Computed values

* Mg7In2Ga2 in C2/m, Cd substituting for In, 1 in 6: MS0 N(E) within ~0.4 eV of EF 0.344 states/eV per atom
* TaMo3Se7Te in P3m1: v2-sregTM N(E) within ~0.4 eV of EF 0.241 states/eV per atom
* Hf2TaMoSi2 in Pmn21: EV93 N(E) within ~0.4 eV of EF 0.286 states/eV per atom
* MoCo2Al in P4/mmm, neutral Mo vacancy, 32-atom cell: r2SCAN meta-GGA N(E) within ~0.4 eV of EF 0.632 states/eV per atom
* SrCa3Mg in Pm-3m: vdW-DF N(E) within ~0.4 eV of EF 1.069 states/eV per atom
* Zr2AlN in P63/mmc: vdW-DF-cx N(E) within ~0.4 eV of EF 0.382 states/eV per atom
* Ca2Zn4InGa3 in C222: r2SCAN meta-GGA N(E) within ~0.4 eV of EF 0.314 states/eV per atom
* WMo2Cr in P4mm, Ta_W center, 1 in 8: SCAN+rVV10 N(E) within ~0.4 eV of EF 0.543 states/eV per atom
* Ti5Sn2 in C2/m, vanadium atom occupying a titanium lattice site (site 1 of 3), 1 in 20: HISS N(E) within ~0.4 eV of EF 0.282 states/eV per atom, degree of spin polarisation around EF 10.75 %, net spin magnetisation per cell 3.374 μB, maximum site-projected spin moment 2.749 μB
* TiFeCoGa in F-43m, Fe_Co (q = 0) center, 32-atom cell: MS-PBEl N(E) within ~0.4 eV of EF 0.339 states/eV per atom
* YAu4 in C2/m, Ag substituting for Au, 1 in 24: OFR2 N(E) within ~0.4 eV of EF 0.282 states/eV per atom
* CaF2-type platinum dialuminide, Hg_Al center, 1 in 16: HSE06 hybrid DFT N(E) within ~0.4 eV of EF 0.329 states/eV per atom
* D019 Ni3In, W_In center, 1 in 6: HSE06 hybrid DFT (remark: doubtful: the average over energy may be far from the value at the Fermi level itself, and can even change the other way) N(E) within ~0.4 eV of EF 0.374 states/eV per atom
* Ti4O5 in I4/m, Cd_Ti center, 1 in 16: DFT-LDA N(E) within ~0.4 eV of EF 0.414 states/eV per atom
* NbVF6 in Fm-3m, F_i (q = 0) center, 32-atom cell: DFT-LDA (remark: not the ground state) N(E) within ~0.4 eV of EF 0.647 states/eV per atom, degree of spin polarisation around EF -35.26 %, net spin magnetisation per cell 9.001 μB, maximum site-projected spin moment 2.362 μB
* anti-CdI2-type dititanium oxide in P-3m1, N_O center, 25% N: r2SCAN meta-GGA (remark: doubtful: the average over energy may be far from the value at the Fermi level itself, and can even change the other way) N(E) within ~0.4 eV of EF 0.398 states/eV per atom
* YNbN2 in P63/mmc, Zr_Nb center, 1 in 8: HSEsol N(E) within ~0.4 eV of EF 0.103 states/eV per atom
* MgLa2Y in P4mm, Ta_Y center, 1 in 8: HSE12s (remark: doubtful: the cells may differ in a second way, such as a distortion that only some of them made, so their differences needn't come from the stated change) N(E) within ~0.4 eV of EF 1.078 states/eV per atom
* BaFeRhP2 in I-4m2, Fe_Rh (q = 0) center, 25-atom cell: DFT (PBEsol) N(E) within ~0.4 eV of EF 0.478 states/eV per atom
* CsCl-type uranium arsenide, V_U (q = 0) center, 32-atom cell: r2SCAN meta-GGA N(E) within ~0.4 eV of EF 0.800 states/eV per atom, degree of spin polarisation around EF 85.97 %, net spin magnetisation per cell 41.66 μB, maximum site-projected spin moment 2.505 μB
* SrAu11Cu in P-1: optPBE-vdW (remark: doubtful) N(E) within ~0.4 eV of EF 0.257 states/eV per atom
* Hf10PtSb5 in C2, neutral Hf vacancy (6-fold site), 32-atom cell: r2SCAN meta-GGA N(E) within ~0.4 eV of EF 0.656 states/eV per atom
* Ti6GeSi2 in P31m: N12 N(E) within ~0.4 eV of EF 0.807 states/eV per atom
* Ti3Ru4Al in Pmmm, Pt_Ru center (next to 4 Al and 4 Ti), 1 in 16: vdW-DF3-opt2 N(E) within ~0.4 eV of EF 0.287 states/eV per atom
* Zr2ZnIn in P4/mmm, In_i (q = 0) center, 32-atom cell: SG4 (remark: doubtful: a label or description may not fit the structure that was computed) N(E) within ~0.4 eV of EF 0.771 states/eV per atom
* Pt9Cu2In in P4/mmm: MS2 N(E) within ~0.4 eV of EF 0.820 states/eV per atom
* Fe6CoNi3 in P4mm, Ag_Fe center (site 1 of 6), 16.7% Ag: WC (remark: doubtful: the cells may differ in a second way, such as a distortion that only some of them made, so their differences needn't come from the stated change) N(E) within ~0.4 eV of EF 0.954 states/eV per atom, degree of spin polarisation around EF -64.78 %
* SnGe11 in R3: DFT-LDA N(E) within ~0.4 eV of EF 0.068 states/eV per atom
* Sc2IrCu in P4/mmm, neutral Sc-on-Ir antisite, 32-atom cell: r²SCAN+rVV10 N(E) within ~0.4 eV of EF 0.632 states/eV per atom
* Hf3ZrSb2As2 in P3m1, V_Sb (q = 0) center (next to 6 Hf), 32-atom cell: HSE06 hybrid DFT N(E) within ~0.4 eV of EF 0.318 states/eV per atom
* Ni2Pd2Au3In2 in Cm: DFT (PBEsol) N(E) within ~0.4 eV of EF 0.569 states/eV per atom, shear modulus (VRH average) 36.41 GPa, E_VRH 101.8 GPa, highest phonon frequency at q = 0 for the cell used in the calculation 195.8 cm-1, Pd4Au3In2–Ni4Au3In2 mixing energy (C2/m endmembers as reference) 22.21 meV/atom, Hill-averaged Poisson ratio 0.398
* Fe3CoNi8 in Cmmm, neutral Fe vacancy (next to 1 Co and 11 Ni), 24-atom cell: HSE06 hybrid DFT N(E) within ~0.4 eV of EF 0.224 states/eV per atom, degree of spin polarisation around EF -10.97 %, net spin magnetisation per cell 31.73 μB, maximum site-projected spin moment 3.432 μB